{"compound": "KC2N2I", "space_group": "C2/m", "system": "B substituting for C, 1 in 8", "method": "r²SCAN+D4", "net μ_spin per cell [Bohr magnetons]": 1, "largest atomic spin magnetic moment [Bohr magnetons]": 0.333}
{"compound": "Al3 La1 O6", "space_group": "#15", "system": "Hf dopant on a La site, 1 in 4", "method": "r²SCAN+D3(BJ)", "net μ_spin per cell [Bohr magnetons]": 1}
{"compound": "Na3 O3 S1 V1", "space_group": "#161", "system": "Cl dopant on a S site, 1 in 4", "method": "AM05", "net μ_spin per cell [Bohr magnetons]": 1, "largest atomic spin magnetic moment [Bohr magnetons]": 0.499}
{"compound": "Mn2FeTaO6", "space_group": "R3", "system": "neutral Mn-on-Fe antisite, 40-atom cell", "method": "MS-B86bl", "net μ_spin per cell [Bohr magnetons]": 21, "largest atomic spin magnetic moment [Bohr magnetons]": 4.464}